Simulation summary

1. Na$_{2}$NiAlO$_{4}$ in P-1: r²SCANh band gap by r2SCANh 1.63 eV, excess of the least direct gap over the band gap by r2SCANh 0.14 eV
2. LiMg4GaO6 in P3112: hybrid DFT (HSE06) formation energy -2.54 eV per atom